[r²SCAN+U] Sm2MnTiO6 [P2_1/c]: D_calc = 6.82 g/cm³, energy above the convex hull of competing phases = -10 meV per atom
[r²SCAN] HfTi2O [C2/c]: D_calc = 8.16 g/cm³, energy above the convex hull of competing phases = 88 meV per atom, cohesive energy of the solid = 6.11 eV atom⁻¹, density of states at the Fermi level = 0.42 per eV per atom
[r²SCAN] Y3GaO6 [R-3], no spin: D_calc = 5.34 g/cm³, cohesive energy of the solid = 6.63 eV atom⁻¹
[r²SCAN+rVV10] Sn2OF5 [P-1], spin-unpolarized: D_calc = 5.17 g/cm³, cohesive energy of the solid = 4.31 eV atom⁻¹
[r²SCAN] LiV3O6 [R3]: D_calc = 4.45 g/cm³, energy above the convex hull of competing phases = 34 meV per atom, cohesive energy of the solid = 5.87 eV atom⁻¹
[r²SCAN] Ca2Pd6As2P3 [I4/mmm]: D_calc = 7.17 g/cm³, energy above the convex hull of competing phases = 50 meV per atom, cohesive energy of the solid = 4.18 eV atom⁻¹, density of states at the Fermi level = 0.40 per eV per atom
[r²SCAN] CdInPS [R3m]: D_calc = 4.71 g/cm³, energy above the convex hull of competing phases = 12 meV per atom, cohesive energy of the solid = 3.03 eV atom⁻¹
[r²SCAN] defect chalcopyrite CdGa2S4 [I-4]: D_calc = 3.95 g/cm³, energy above the convex hull of competing phases = -30 meV per atom, cohesive energy of the solid = 3.48 eV atom⁻¹ [measured: density 4.03 g/cm³ (defect chalcopyrite)]
[r²SCAN] Sr2Pt6Zn3 [R-3c]: D_calc = 12.51 g/cm³, energy above the convex hull of competing phases = 169 meV per atom, cohesive energy of the solid = 4.48 eV atom⁻¹, density of states at the Fermi level = 0.38 per eV per atom
[r²SCAN] Y4Zr3O12 [P-1]: D_calc = 5.41 g/cm³, energy above the convex hull of competing phases = -13 meV per atom, cohesive energy of the solid = 7.40 eV atom⁻¹
[r²SCAN] Ce2CoSi2 [C2/m]: D_calc = 6.53 g/cm³, energy above the convex hull of competing phases = 53 meV per atom, cohesive energy of the solid = 5.04 eV atom⁻¹, density of states at the Fermi level = 0.91 per eV per atom
[r²SCAN] MgHg2Te3 [Imm2]: D_calc = 6.43 g/cm³, energy above the convex hull of competing phases = 12 meV per atom, cohesive energy of the solid = 2.05 eV atom⁻¹